Computed values

orthorhombic W₂Al₂S₇O (space group No. 44); PET-OMAD-S (machine-learned potential) (remark: doubtful: the cell and its end members may not have kept one structure); excess enthalpy over a mechanical mixture of Cmmm WAlO₄ and Cmmm WAlS₄ 45.42 meV per atom